Compound  Space group  System  Method  ΔE_sub [eV]
rhombohedral Sc3TlB  R-3m, No. 166  substitutional carbon on the boron site (C_{B}), 1 in every 7 substituted  PET-OMat-S (machine-learned potential)  -1.43